Formula & Space group & System & Theory & CBM effective mass [m_0] \\
\hline
rhombohedral PbSnI6 & R3 & ε_[11-20] = -2.4%, uniaxial & r²SCAN+D3(BJ) & 0.83 \\
orthorhombic ordered Mg0.25Zn0.75Se & Pmm2 & - & PBE+D3(BJ) & 0.12 \\